First-principles data

Compound  Space group  Case  expt.  Theory  Remark  Result
ordered Ga0.5Al0.5Sb0.25As0.75  Amm2  -  -  PBE0@PBE  -  computed widest band gap in the vicinity of the Fermi level 1.764 eV; computed energy gap between occupied and unoccupied states 1.764 eV
MgZnSi2O6  R3  -  -  r²SCAN  -  enthalpy of formation -2.67 eV per atom
Li2AuAlAs2  R3m  -  -  RPBE  -  density of states within about 0.2 eV of the Fermi energy 0.092 states/eV per atom
In2V2O3S3  C2  chlorine dopant on a sulfur site (4-fold site), 16.7% Cl substitution  -  LDA  -  density of states within about 0.4 eV of the Fermi energy 0.479 states/eV per atom; spin polarization near the Fermi level 64.06 %; net spin magnetization integrated over the cell 7.953 μ_B; maximum local spin moment 1.913 μ_B
ordered InP0.5As0.5 (11-20) surface  R3m  6.4 Å thick film  -  GGA-PBE  -  computed smallest direct gap 0.911 eV
LaTaO4 (lanthanum orthotantalate)  P2/c  (010)-oriented surface, 11.3 Å thick film  -  r²SCAN  -  specific surface energy 0.70 J/m²
MgGeO3 (magnesium metagermanate)  C2/m  -  MgGeO3 (phase not stated): formation enthalpy = -1208.3 kJ/mol (298 K)  GGA-PBEsol  -  enthalpy of formation -2.25 eV per atom
HfTaSi2  P4/mmm  neutral Si vacancy (next to 4 Hf and 2 Ta), 32-atom cell, from the pure elements  -  optB88-vdW  doubtful: it includes the strain energy of another functional's geometry  energy of formation 1.70 eV
In3TeSeS  Cm  -  -  PBE+D3(BJ)  -  unit-cell edge length a 17.09 angstrom; unit-cell parameter b 4.087 angstrom; c-axis length 12.77 angstrom; ρ 5.284 g/cm3; mean nearest-neighbour distance 2.636 angstrom; angle between the a and c axes of the conventional cell 124.8 deg
PbRuO4  P-421m  (100) surface, 4.7 Å film  -  MACE-MPA-0 (machine-learned potential)  -  specific surface energy 0.27 J/m²
BiSbSe3  -  Ti substituting for Bi in a sheet, 1 in 4  -  GGA-PBE  doubtful: the moment doesn't fit the electron count, so bands are partly filled on this k-mesh  net spin magnetization integrated over the cell 0.778 μ_B; maximum local spin moment 0.573 μ_B
HfSiO4 (hafnium(IV) silicate)  Cmmm  (010)-oriented surface, 13.0 Å thick film  -  GGA-PBEsol  -  mean nearest-neighbour distance 1.846 angstrom; height difference between the highest and lowest nuclei in the film 12.34 angstrom; minimum atomic pair distance r_min 1.737 angstrom